Computed values

Q: What does LDA give for rhombohedral GaAlAsSb (R3m)?
A: The formation energy is -0.24 eV per atom.

Task: estimate the PBEsol result for orthorhombic InSc2F9 (Cmmm) (remark: doubtful).
Answer: hole eff. mass (directional harmonic avg.) 3.664 m_0

Q: What does PBEsol give for orthorhombic ZrTiSi2 (Pmmn)?
A: The V/N is 16.2 Å3/atom.

Task: estimate the PBE result for monoclinic GaAl3PAs3 (Cm) (uniaxial strain ε = +1.6% along [010]).
Answer: longest P bond length in the first coordination shell 2.431 Å and average transverse strain -0.384 %